First-principles data

magnesium lead sulfide Mg3PbS4 (#221) by PBE (remark: doubtful: it includes the strain energy of another functional's geometry) => energy of mixing from PbS and MgS in the Fm-3m structure 158.8 meV/atom
MgPb3S4 (Pm-3m) by LDA (remark: doubtful: it includes the strain energy of another functional's geometry) => energy of mixing from PbS and MgS in the Fm-3m structure 108.0 meV/atom